Calculated properties

| formula | space group | case | method | remark | result |
|---|---|---|---|---|---|
| ZnAu2IrSc4 | R-3m, no. 166 | on the lattice of Sc4IrCu2Zn | DFT-r2SCAN | - | mean density of states in a window of roughly ±0.2 eV centred on EF 0.623 states/eV per atom |
| TiNiGe | P-6m2 | - | DFT-PBEsol | - | incompressibility 170 GPa |
| Pt3Pd3Rh2 | C222, no. 21 | - | PET-OMAD-S (machine-learned potential) | - | heat of formation 0.0 eV/atom |
| CuPd2Pt3 | P-3m1, no. 164 | - | EAM (force field) | - | polycrystalline shear modulus in the Voigt-Reuss-Hill approximation 61.91 GPa; Young's modulus (Voigt–Reuss–Hill average) 171.1 GPa; elastic constant C11 362.7 GPa; elastic constant C12 212.5 GPa; elastic constant C13 181.2 GPa; elastic constant C33 310.7 GPa |
| Al6NAs5 | R3 | - | GFN1-xTB (tight binding) | - | average volume per atom 19 Å3/atom |
| Cu2CaCs2S4 | C2/m, no. 12 | - | DFT-r2SCAN | - | average volume per atom 26 Å3/atom |
| Al3Ga | Pm-3m | - | HISS | - | incompressibility 78 GPa |
| BaFePtP2 | F222 | - | DFT-PBEsol | - | theoretical VBM–CBM gap 0.0 eV |
| CdGaFe6 | P4/mmm, no. 123 | - | DFT-HSE06 | doubtful: it relaxed to a cell whose proportions differ from the given one's by over 8% | magnetic moment 2.2 μB/atom |
| AlGa3Se3S | P3m1, no. 156 | - | SCAN+rVV10 | doubtful: it includes the strain energy of another functional's geometry | heat of formation -0.7 eV/atom |
| RuCoYGe2 | I-4m2, no. 119 | - | MACE-MPA-0 (machine-learned potential) | without LO-TO splitting | ω_max(Γ) 274 1/cm |
| Zn2Co9Fe | P4/mmm, no. 123 | - | PET-OMat-S (machine-learned potential) | - | heat of formation 0.0 eV/atom |